Calculated properties

When tungsten diselenide (C2/m) is calculated with r2SCAN+rVV10, the total solar absorptance of an opaque surface is 64 %, the VLT (10 nm film) is 52 %, the spectral width of the hyperbolic regime is 0.00 eV and the ⟨ε2^inter⟩ (800–2500 nm) is 13.
When Rh3Y (R-3m) is calculated with r²SCAN (remark: metallic, and in good metals electrons carry most of the heat), the bulk-to-shear modulus ratio is 3.10, the longitudinal sound velocity is 5.16 km/s, the transverse sound velocity is 2.45 km/s, the average elastic wave velocity vm is 2.76 km/s, the Debye temperature (ΘD) is 319 K and the κL,min is 0.84 W/(m·K).
When CrIn2TeO8 (Cmmm) is calculated with r²SCAN, the computed direct band gap is 0.69 eV and the computed Eg^SOC is 0.69 eV.
When AlWGe (I4mm) is calculated with r²SCAN, the resistivity × MFP, worst axis is 27.3 ×10⁻¹⁶ Ω m².